We ran r2SCAN meta-GGA on an As dangling bond (backed by one Al, one Ga and one In) with added H near the interface of Al2O3 on As-terminated In0.5Ga0.5As(001) (0.8 Å into the In0.5Ga0.5As from interface 2, the lower As-terminated (001) face of In0.5Ga0.5As against Al2O3) (remark: one site in one model; the defect moves or rebonds away from this site; a lower structure may be missing; not checked against measurements) and found that its binding energy (positive if bound) relative to interstitial H 9.1 Å into the In0.5Ga0.5As (Fermi level at the VBM of In0.5Ga0.5As) is 0.87 eV and its binding energy (positive if bound) relative to interstitial H 9.1 Å into the In0.5Ga0.5As (Fermi level at mid-gap of In0.5Ga0.5As) is 1.07 eV.